Ru substituting for Al at the Σ5 (310)[001] symmetric tilt grain boundary in RhAl with the CsCl structure, one solute per 0.84 nm² of boundary area | PBEsol (remark: not checked against measurements; a lower, rearranged form isn't counted) | minimum segregation energy over all sites, relative to a substitutional site in bulk RhAl (negative if bound): -1.17 eV
P substitution for Al at the coincidence-lattice interface between RhAl(110) and O-terminated α-quartz SiO2(0001), most compressed Al site substituted (one solute per 1.25 nm²), 10:6 commensurate cells, misorientation 0°, SiO2 strains 0.9% and -1.1% | r2SCAN (remark: not checked against measurements; an idealized interface, with no sites tried inside the SiO2; the partner has distorted; the solute relaxes over 1 Å off that site) | ΔE_seg from a substitutional site in bulk RhAl (negative = attractive): -0.88 eV